## clean ruthenium (0001) surface, reaction EtSH → C2H5S* + H* (EtSH = ethanethiol), cell footprint 1.01 nm²
optB88-vdW//r2SCAN+rVV10 results
remark: not checked against measurements
energy change of reaction from isolated reactants to adsorbed products: -2.86 eV

## reaction H2O* + O* → 2 OH* on Mo(110) precovered with 10.7 O per nm², 1.12 nm² of surface per periodic cell
rev-vdW-DF2 results
remark: not checked against measurements; the layer rearranges into a lower form than its reference; the layer has a lower arrangement that the search missed
reaction energy at infinite separation of the adsorbed species: -0.48 eV

## the reaction SiCl3N(CH3)2* → SiCl2N(CH3)2* + Cl* on Co/Si-terminated CoSi(100)
rev-vdW-DF2 results
remark: not checked against measurements; an adsorbed state has a lower form, perhaps behind a barrier
reaction energy at infinite separation of the adsorbed species: -1.40 eV

## α-cristobalite SiO2(101) surface with 4.9 single silanols/nm², etch step (*O)3Ti(OH) + HF(g) → (*O)3TiF + H2O(g) (HF replacing OH; Ti in place of the reacting Si atom), computational cell spanning 1.63 nm² in the surface plane
RPBE//r2SCAN+rVV10 results
remark: not checked against measurements
net energy change from isolated reactants to isolated products: -0.58 eV
energy change on forming the adsorbed products from the separated reactants: -0.94 eV
desorption energy of the gas-phase product: 0.36 eV

## surface reaction CHF2_ads → CF2_ads + H_ads on single-crystal Ir(211)
optB88-vdW//rev-vdW-DF2 results
remark: not checked against measurements
reaction energy at infinite separation of the adsorbed species: -0.69 eV